Simulation summary

BaGa5Ir2 (space group Immm), strained +3% in shear between [001] and [100] / PET-OMAD-S (machine-learned potential) / strain energy 1.378 meV per atom / shear stress 0.739 GPa
CoO3Sn (space group R-3), -3% strain along [0001], no Poisson relaxation / rigid-ion Morse (force field) / strain energy 7.427 meV per atom / uniaxial stress σ (positive in tension) -7.037 GPa
C10H18Br2N4S2Sn (space group P-1), +2.4% uniaxial strain parallel to [010] / PET-MAD-S 1.6+D3(BJ) (machine-learned potential) (remark: doubtful: the cells may differ in a second way, such as a distortion that only some of them made, so their differences needn't come from the stated change) / strain energy -0.010 meV per atom
CrVO4-type InO4V, +3% (001) biaxial strain / r²SCAN / strain energy 13.89 meV per atom / mean biaxial stress (tension positive) 5.433 GPa
ordered Cd0.5Zn0.5S (space group P3m1), -2% (0001) biaxial strain / PET-OMAD-S+D3(BJ) (machine-learned potential) / strain energy 6.187 meV per atom / mean biaxial stress (tension positive) -2.402 GPa
H2La2STe (space group P-3m1), +3% strain along [1-100], no Poisson relaxation / PBEsol / strain energy 7.664 meV per atom / uniaxial stress σ (positive in tension) 4.073 GPa
chalcopyrite-type CuN2P, -1.2% (001) biaxial strain / PET-MAD-S 1.6 (machine-learned potential) / strain energy 2.493 meV per atom / mean biaxial stress (tension positive) -3.496 GPa
AlCuHg2Se4 (space group Cm), -1% uniaxial strain parallel to [001] / PET-MAD-S 1.6 (machine-learned potential) / strain energy 0.331 meV per atom / uniaxial stress σ (positive in tension) -0.434 GPa
hexagonal B2Ta, -1.5% (10-10) biaxial strain / MACE-MPA-0 (machine-learned potential) / strain energy 7.634 meV per atom / mean biaxial stress (tension positive) -9.249 GPa
Ca2Ge3MgPt4 (space group P-4m2), -3% (110) biaxial strain / PBEsol (remark: doubtful) / strain energy 2.086 meV per atom
Cd4HgSe2Te3 (space group R3m), +3.6% uniaxial strain along [11-20] / MACE-MPA-0 (machine-learned potential) / strain energy 4.704 meV per atom / uniaxial stress σ (positive in tension) 1.223 GPa
PbMn2Cl6 (space group P-31m), -2% uniaxial strain along [0001] / PET-OMat-S (machine-learned potential) / strain energy 0.870 meV per atom / uniaxial stress σ (positive in tension) -0.526 GPa
O3-CoNaO2 (space group R-3m), +1% strain along [1-100], no Poisson relaxation / PBEsol / strain energy 0.832 meV per atom / uniaxial stress σ (positive in tension) 3.258 GPa
Pd3CoPtNi5 (space group Pm), +3% biaxial strain in the (001) plane / EAM (force field) / strain energy 13.59 meV per atom / mean biaxial stress (tension positive) 5.295 GPa
As4Te3 (space group R-3m), +3% uniaxial strain parallel to [0001] / rev-vdW-DF2 / strain energy 2.292 meV per atom / uniaxial stress σ (positive in tension) 0.914 GPa
BMn2 (space group Fddd), strained +2.4% in shear between [001] and [100] / PET-MAD-S 1.6 (machine-learned potential) / strain energy 2.642 meV per atom / shear stress 4.137 GPa